DFT results

Compound; Case; Functional; Remark; Result
InGaZnO4 in a low-density amorphous state at 5.53 g/cm³; "In atom (bonded to 6 O; 3.89 Å from the defect) at an O vacancy (charge +2; the missing O was bonded to 2 In and 1 Zn; nearest metals In at 2.2 Å, In at 2.4 Å, Zn at 2.6 Å, Zn at 3.7 Å and Zn at 3.7 Å)"; HSE06 on r2SCAN geometries; "such values missed their lab check, which had only other elements; a learned potential made the glass"; C_Q (e²qQ/h) of ¹¹⁵In -105 MHz
amorphous phase of In-Ga-Zn-O with 5:1:6 cation stoichiometry; "In atom (bonded to 5 O; 2.60 Å from the defect) at interstitial H (charge -1; as a hydroxyl; nearest metals In at 2.6 Å, Zn at 2.6 Å, In at 2.7 Å, Zn at 2.7 Å and In at 2.8 Å)"; HSE06 on r2SCAN geometries; "such values missed their lab check, which had only other elements; a learned potential made the glass; the structure isn't a minimum in HSE06; it may ionize in a larger cell; metals trap two of the electrons, and in HSE06 such forms are almost never as stable as charge +1; the sign means little, as η is near 1"; C_Q (e²qQ/h) of ¹¹⁵In 292 MHz
amorphous phase of In-Ga-Zn-O with 10:1:1 cation stoichiometry; In atom (bonded to 5 O at 2.07 to 2.21 Å), melt-quench model no. 1, without defects; r2SCAN with semicore states; "such values missed their lab check, which had only other elements; a learned potential made the glass; the sign means little, as η is near 1"; C_Q (e²qQ/h) of ¹¹⁵In 218 MHz
non-crystalline In-Ga oxide of metal composition In:Ga = 1:1; "In atom (bonded to 6 O; 3.89 Å from the defect) at an O vacancy (charge 0; the missing O was bonded to 1 In and 3 Ga; nearest metals In at 1.5 Å, Ga at 1.6 Å, Ga at 2.7 Å, Ga at 2.7 Å and Ga at 3.1 Å)"; LAK on r2SCAN geometries; "such values missed their lab check, which had only other elements; a learned potential made the glass; includes a lasting rearrangement of the glass"; C_Q (e²qQ/h) of ¹¹⁵In -181 MHz
non-crystalline In-Zn oxide of metal composition In:Zn = 2:1; "In atom (bonded to 5 O and 1 H; to 6 O without the defect; 1.84 Å from the defect) at an O vacancy holding one H (charge +1; as H on metal; the missing O was bonded to 3 In and 1 Zn; nearest metals Zn at 2.2 Å, In at 2.2 Å, In at 2.3 Å, In at 2.3 Å and Zn at 3.4 Å)"; HSE06 on r2SCAN geometries; "such values missed their lab check, which had only other elements; a learned potential made the glass; the sign means little, as η is near 1"; C_Q (e²qQ/h) of ¹¹⁵In 177 MHz
amorphous phase of In-Ga-Zn-O with 5:1:3 cation stoichiometry; "In atom (neighbours O at 2.04, 2.05, 2.05, 2.24 and 2.51 Å; nearest metal Ga at 3.22 Å; 2.28 Å from the defect) at an O vacancy (charge +2; the missing O was bonded to 3 In and 1 Zn; nearest metals In at 2.3 Å, In at 2.7 Å, Zn at 2.7 Å, In at 2.8 Å and In at 3.4 Å)"; HSE06 on r2SCAN geometries; "such values missed their lab check, which had only other elements; a learned potential made the glass; includes a lasting rearrangement of the glass"; "C_Q (e²qQ/h) of ¹¹⁵In 380 MHz; asymmetry parameter η of the electric field gradient tensor 0.60"
amorphous phase of In-Ga-Zn-O with 2:1:2 cation stoichiometry; "In atom (bonded to 6 O; 2.76 Å from the defect) at interstitial H (charge +1; as a hydroxyl; nearest metals Ga at 2.3 Å, Ga at 2.3 Å, Zn at 2.7 Å, In at 2.8 Å and Zn at 3.0 Å)"; HSE06 on r2SCAN geometries; "such values missed their lab check, which had only other elements; a learned potential made the glass"; C_Q (e²qQ/h) of ¹¹⁵In -84 MHz
amorphous In-Ga-Zn oxide (In:Ga:Zn = 3:1:2); "In atom (bonded to 5 O; 2.60 Å from the defect) at interstitial H (charge +1; as a hydroxyl; nearest metals Zn at 2.2 Å, Ga at 2.5 Å, In at 2.6 Å, In at 2.9 Å and In at 2.9 Å)"; LAK on r2SCAN geometries; "such values missed their lab check, which had only other elements; a learned potential made the glass; the sign means little, as η is near 1"; C_Q (e²qQ/h) of ¹¹⁵In 168 MHz
amorphous In-Ga-Zn oxide (In:Ga:Zn = 4:1:1); "In atom (bonded to 5 O; 3.16 Å from the defect) at interstitial H (charge -1; as a hydroxyl; nearest metals Ga at 2.5 Å, Zn at 2.7 Å, In at 2.7 Å, Zn at 3.1 Å and In at 3.2 Å)"; HSE06 on r2SCAN geometries; "such values missed their lab check, which had only other elements; a learned potential made the glass; it may ionize in a larger cell; metals trap two of the electrons, and in HSE06 such forms are almost never as stable as charge +1"; C_Q (e²qQ/h) of ¹¹⁵In 91 MHz
non-crystalline In-Zn oxide of metal composition In:Zn = 5:1; In atom (bonded to 5 O at 2.07 to 2.23 Å), melt-quench model no. 2, without defects; HSE06 on r2SCAN geometries; "such values missed their lab check, which had only other elements; a learned potential made the glass"; C_Q (e²qQ/h) of ¹¹⁵In 152 MHz
amorphous phase of In-Ga-Zn-O with 3:1:1 cation stoichiometry; "In atom (bonded to 5 O and 1 H; to 5 O without the defect; 2.12 Å from the defect) at interstitial H (charge -1; as H on metal; nearest metals In at 1.9 Å, In at 2.1 Å, In at 2.9 Å, In at 3.2 Å and In at 3.7 Å)"; HSE06 on r2SCAN geometries; "such values missed their lab check, which had only other elements; a learned potential made the glass; usually not the lowest form at this charge; includes a lasting rearrangement of the glass"; C_Q (e²qQ/h) of ¹¹⁵In 153 MHz
non-crystalline In-Zn oxide of metal composition In:Zn = 1:2; "In atom (bonded to 5 O; to 6 O without the defect; 3.19 Å from the defect) at an O vacancy (charge 0; the missing O was bonded to 3 In and 1 Zn; nearest metals In at 1.2 Å, Zn at 2.1 Å, In at 2.3 Å, In at 3.1 Å and In at 3.2 Å)"; LAK on r2SCAN geometries; "such values missed their lab check, which had only other elements; a learned potential made the glass; the structure isn't a minimum in HSE06"; C_Q (e²qQ/h) of ¹¹⁵In 246 MHz
amorphous In-Ga oxide (In:Ga = 3:1); "In atom (bonded to 5 O; to 6 O without the defect; 2.41 Å from the defect) at an O vacancy (charge +2; the missing O was bonded to 3 In and 1 Ga; nearest metals In at 2.4 Å, In at 2.4 Å, In at 2.7 Å, Ga at 3.0 Å and Ga at 3.5 Å)"; r2SCAN; "such values missed their lab check, which had only other elements; a learned potential made the glass; includes a lasting rearrangement of the glass"; "C_Q (e²qQ/h) of ¹¹⁵In -243 MHz; asymmetry parameter η of the electric field gradient tensor 0.65"
amorphous phase of In-Ga-Zn-O with 2:2:1 cation stoichiometry; "In atom (bonded to 6 O; to 5 O without the defect; 2.64 Å from the defect) at interstitial H (charge -1; as a hydroxyl; nearest metals Zn at 2.5 Å, In at 2.6 Å, In at 2.6 Å, Zn at 2.9 Å and Ga at 3.0 Å)"; r2SCAN; "such values missed their lab check, which had only other elements; a learned potential made the glass; metals trap two of the electrons, and in HSE06 such forms are almost never as stable as charge +1; includes a lasting rearrangement of the glass"; "C_Q (e²qQ/h) of ¹¹⁵In -121 MHz; asymmetry parameter η of the electric field gradient tensor 0.73"
amorphous phase of In-Ga-Zn-O with 1:1:2 cation stoichiometry; In atom (bonded to 6 O at 2.13 to 2.28 Å), melt-quench model no. 6, without defects; r2SCAN; "such values missed their lab check, which had only other elements; a learned potential made the glass"; "C_Q (e²qQ/h) of ¹¹⁵In -215 MHz; asymmetry parameter η of the electric field gradient tensor 0.55"
amorphous phase of In-Ga-Zn-O with 4:2:3 cation stoichiometry; In atom (bonded to 5 O at 2.06 to 2.20 Å), melt-quench model no. 1, without defects; r2SCAN with semicore states; "such values missed their lab check, which had only other elements; a learned potential made the glass"; C_Q (e²qQ/h) of ¹¹⁵In -225 MHz
non-crystalline In-Zn oxide of metal composition In:Zn = 1:3; In atom (bonded to 5 O at 2.09 to 2.16 Å), melt-quench model no. 2, without defects; LAK on r2SCAN geometries; "such values missed their lab check, which had only other elements; a learned potential made the glass"; C_Q (e²qQ/h) of ¹¹⁵In 137 MHz
amorphous-phase In2O3; "In atom (bonded to 6 O; 2.44 Å from the defect) at interstitial H (charge +1; as a hydroxyl; nearest metals In at 2.4 Å, In at 2.4 Å, In at 2.8 Å, In at 2.9 Å and In at 3.3 Å)"; LAK on r2SCAN geometries; "such values missed their lab check, which had only other elements; a learned potential made the glass"; C_Q (e²qQ/h) of ¹¹⁵In -98 MHz
amorphous In-Ga-Zn oxide (In:Ga:Zn = 2:1:1); "In atom (bonded to 6 O; 3.14 Å from the defect) at interstitial H (charge -1; as a hydroxyl; nearest metals Ga at 2.4 Å, In at 2.7 Å, In at 2.9 Å, Zn at 2.9 Å and In at 3.1 Å)"; HSE06 on r2SCAN geometries; "such values missed their lab check, which had only other elements; a learned potential made the glass; the structure isn't a minimum in HSE06; it may ionize in a larger cell; metals trap two of the electrons, and in HSE06 such forms are almost never as stable as charge +1; includes a lasting rearrangement of the glass"; C_Q (e²qQ/h) of ¹¹⁵In 241 MHz
amorphous In-Zn oxide (In:Zn = 1:1); "In atom (bonded to 5 O; 3.33 Å from the defect) at interstitial H (charge +1; as a hydroxyl; nearest metals Zn at 2.5 Å, Zn at 2.5 Å, In at 2.8 Å, In at 2.9 Å and In at 3.1 Å)"; r2SCAN; "such values missed their lab check, which had only other elements; a learned potential made the glass"; "C_Q (e²qQ/h) of ¹¹⁵In 173 MHz; asymmetry parameter η of the electric field gradient tensor 0.41"